Oxygen-site hydrogen (H_O) in monoclinic zirconium oxide (P2₁/c, no. 14) (O_3c site, defect charge -1, N_def = 1×10²⁰ cm⁻³, scattering by carriers omitted) was studied in PBEsol (partly with r2SCAN force constants) + T-matrix and Boltzmann transport (remark: the same calculation in r2SCAN missed its lab check on dopants that give free carriers; the defect's scattering is probably a little low; the change in the bonds probably reaches beyond the atoms calculated; the host's anharmonic force constants fit less well than usual; rough, as an atom is too loosely held to be harmonic; sensitive to a small gap between the defect's levels), where its avg. phonon-defect scattering rate (ΔIFC only, f = 1.5 THz) equals 3.2 ns⁻¹, its avg. phonon-defect scattering rate (ΔIFC only, f = 2 THz) equals 17 ns⁻¹, its avg. phonon-defect scattering rate (ΔIFC only, f = 3 THz) equals 59 ns⁻¹, its avg. phonon-defect scattering rate (ΔIFC only, f = 4 THz) equals 100 ns⁻¹, its avg. phonon-defect scattering rate (ΔIFC only, f = 6 THz) equals 110 ns⁻¹ and its avg. phonon-defect scattering rate (ΔIFC only, f = 8 THz) equals 110 ns⁻¹.

Ruthenium at an interstitial site (Ruᵢ) in aluminium nitride (1E20 defects/cc, defect charge +2, free-carrier scattering off) was studied in r2SCAN + T-matrix and Boltzmann transport (remark: this method missed its lab check on dopants that give free carriers; the defect's scattering is probably a little low), where its avg. phonon-defect scattering rate (ΔIFC only, f = 2 THz) equals 0.33 ns⁻¹, its avg. phonon-defect scattering rate (ΔIFC only, f = 3 THz) equals 1.6 ns⁻¹, its avg. phonon-defect scattering rate (ΔIFC only, f = 4 THz) equals 5.5 ns⁻¹, its avg. phonon-defect scattering rate (ΔIFC only, f = 6 THz) equals 140 ns⁻¹, its avg. phonon-defect scattering rate (ΔIFC only, f = 8 THz) equals 130 ns⁻¹ and its avg. phonon-defect scattering rate (ΔIFC only, f = 12 THz) equals 190 ns⁻¹.

Within HSE06 (partly with r2SCAN force constants) + T-matrix and Boltzmann transport, zinc-site silver (Ag_Zn) in zinc(II) oxide (1E20 defects/cc, defect charge -1, free-carrier scattering off) (remark: the same calculation in r2SCAN missed its lab check on dopants that give free carriers; the defect's scattering is probably a little low; the longest shear waves are probably too slow) is found to have an avg. phonon-defect scattering rate (ΔIFC only, f = 0.5 THz) of 0.097 ns⁻¹ and an avg. phonon-defect scattering rate (ΔIFC only, f = 1 THz) of 1.4 ns⁻¹.

Silicon at an interstitial site (Siᵢ) in bixbyite indium sesquioxide (1E20 defects/cc, defect charge +4, free-carrier scattering off) was studied in r2SCAN + T-matrix and Boltzmann transport (remark: this method missed its lab check on dopants that give free carriers; the defect's scattering is probably a little low), where its avg. phonon-defect scattering rate (ΔIFC only, f = 0.5 THz) equals 0.31 ns⁻¹, its avg. phonon-defect scattering rate (ΔIFC only, f = 1 THz) equals 6.4 ns⁻¹, its avg. phonon-defect scattering rate (ΔIFC only, f = 1.5 THz) equals 48 ns⁻¹, its avg. phonon-defect scattering rate (ΔIFC only, f = 2 THz) equals 110 ns⁻¹, its avg. phonon-defect scattering rate (ΔIFC only, f = 3 THz) equals 180 ns⁻¹ and its avg. phonon-defect scattering rate (ΔIFC only, f = 4 THz) equals 160 ns⁻¹.

Sb on Zn's site in ZnTe (F-43m) (charge +1, no free-carrier scattering, 1e20 defects/cm³) was studied in r2SCAN + T-matrix and Boltzmann transport (remark: this method missed its lab check on dopants that give free carriers; the defect's scattering is probably a little low), where its avg. phonon-defect scattering rate (ΔIFC only, f = 0.5 THz) equals 1.5 ns⁻¹, its avg. phonon-defect scattering rate (ΔIFC only, f = 1 THz) equals 170 ns⁻¹, its avg. phonon-defect scattering rate (ΔIFC only, f = 1.5 THz) equals 64 ns⁻¹ and its avg. phonon-defect scattering rate (ΔIFC only, f = 2 THz) equals 37 ns⁻¹.

Within HSE06 (partly with r2SCAN force constants) + T-matrix and Boltzmann transport, nickel at an interstitial site (Niᵢ) in beta-gallia (charge state +2, 2 unpaired electrons, free-carrier scattering neglected, defect concentration 1 × 10²⁰ cm⁻³) (remark: the same calculation in r2SCAN missed its lab check on dopants that give free carriers; the defect's scattering is probably a little low; leaves out scattering by the defect's spin or reorientation) is found to have an avg. phonon-defect scattering rate (ΔIFC only, f = 1.5 THz) of 5.8 ns⁻¹, an avg. phonon-defect scattering rate (ΔIFC only, f = 2 THz) of 23 ns⁻¹, an avg. phonon-defect scattering rate (ΔIFC only, f = 3 THz) of 130 ns⁻¹, an avg. phonon-defect scattering rate (ΔIFC only, f = 4 THz) of 160 ns⁻¹ and an avg. phonon-defect scattering rate (ΔIFC only, f = 6 THz) of 160 ns⁻¹.

Er on Zn's site in ZnInGaO4 (R3m) (ordered model, charge +1, no free-carrier scattering, 1e20 defects/cm³) was studied in r2SCAN + T-matrix and Boltzmann transport (remark: this method missed its lab check on dopants that give free carriers; the defect's scattering is probably a little low; the real, disordered material conducts heat much less well), where its avg. phonon-defect scattering rate (ΔIFC only, f = 0.5 THz) equals 0.037 ns⁻¹, its avg. phonon-defect scattering rate (ΔIFC only, f = 1 THz) equals 0.56 ns⁻¹ and its avg. phonon-defect scattering rate (ΔIFC only, f = 1.5 THz) equals 4.6 ns⁻¹.

Within HSE06 (partly with r2SCAN force constants) + T-matrix and Boltzmann transport, silicon-site molybdenum (Mo_Si) in 4H-carborundum (4H, Si(k) site, charge state +1, 1 unpaired electron, free-carrier scattering neglected, defect concentration 1×10²⁰ cm⁻³) (remark: the same calculation in r2SCAN missed its lab check on dopants that give free carriers; the defect's scattering is probably a little low; leaves out scattering by the defect's spin or reorientation; rough, as its electronic state depends on the k-points; the force constants are rough) is found to have an avg. phonon-defect scattering rate (ΔIFC only, f = 2 THz) of 0.28 ns⁻¹, an avg. phonon-defect scattering rate (ΔIFC only, f = 3 THz) of 1.5 ns⁻¹, an avg. phonon-defect scattering rate (ΔIFC only, f = 4 THz) of 5.4 ns⁻¹, an avg. phonon-defect scattering rate (ΔIFC only, f = 6 THz) of 85 ns⁻¹, an avg. phonon-defect scattering rate (ΔIFC only, f = 8 THz) of 120 ns⁻¹ and an avg. phonon-defect scattering rate (ΔIFC only, f = 12 THz) of 54 ns⁻¹.